{"compound": "kutnahorite (CaMn(CO3)2)", "method": "DFT-r2SCAN", "bulk elastic modulus [GPa]": 97}
{"compound": "Mn3Ti3O8", "space_group": "R-3m", "method": "DFT-r2SCAN", "magnetic moment per atom [μB per atom]": 0.21}
{"compound": "Sr4CrOsTc2O12", "space_group": "Cm", "method": "DFT-r2SCAN", "maximum on-site magnetic moment [μ_B]": 2.14}
{"compound": "ScBC2", "space_group": "Amm2", "method": "DFT-r2SCAN", "magnetic moment per atom [μB per atom]": 0.00}
{"compound": "CsNaFe2O4", "space_group": "P21", "method": "DFT-PBE", "cell volume per atom [Å^3/atom]": 17.0}
{"compound": "CuAu(CN)2", "space_group": "Immm", "method": "DFT-r2SCAN", "cell volume per atom [Å^3/atom]": 16.0}
{"compound": "K2AlH5", "space_group": "P4/mmm", "method": "DFT-HSE06", "cell volume per atom [Å^3/atom]": 15.5}
{"compound": "CsCl-type RbI", "space_group": "Pm-3m", "method": "the RPA on two polymorphs (on PBEsol's orbitals)", "ΔE_RPA (this structure minus the other) [meV per atom]": 26}